TaWS₄ in R3m, Bi replacing S (Bi_S) (site 4 of 4), 1-in-16 replacement; mBEEF; D(E) averaged from about 0.4 eV below to about 0.4 eV above E_F: 0.266 states/eV per atom
YPtSi in Pnma, Zr replacing Y (Zr_Y), 1-in-8 replacement; HSE06 hybrid DFT; D(E) averaged from about 0.4 eV below to about 0.4 eV above E_F: 0.302 states/eV per atom
PtSSe in P3m1, neutral Se interstitial, 36-atom cell; rev-vdW-DF2; D(E) averaged from about 0.4 eV below to about 0.4 eV above E_F: 0.235 states/eV per atom
CoPt₄ in C2/m, Al replacing Pt (Al_Pt), 1-in-24 replacement; r2SCAN meta-GGA; D(E) averaged from about 0.4 eV below to about 0.4 eV above E_F: 0.911 states/eV per atom; spin polarization around the Fermi energy: -27.59 %; total magnetization of the cell: 19.34 μB; largest single-site spin moment (m_max): 2.240 μB
Mn₃Cr₃Fe₅Si₅ in R3m; DFT (PBEsol) (remark: doubtful: the average over energy may be far from the value at the Fermi level itself, and can even change the other way); D(E) averaged from about 0.4 eV below to about 0.4 eV above E_F: 0.785 states/eV per atom
VWRu₆ in P-6m2, neutral vanadium-on-Ru antisite (site 1 of 2), 24 atoms/cell; AM05; D(E) averaged from about 0.4 eV below to about 0.4 eV above E_F: 1.019 states/eV per atom
Sc₃Rh₄Ga in R-3m, neutral Sc vacancy (V_Sc) (8-fold site), 32 atoms/cell; DFT (PBEsol); D(E) averaged from about 0.4 eV below to about 0.4 eV above E_F: 0.327 states/eV per atom
ScTiRh in P4/nmm, Au replacing Rh (Au_Rh), 1-in-8 replacement; optB88-vdW; D(E) averaged from about 0.4 eV below to about 0.4 eV above E_F: 1.035 states/eV per atom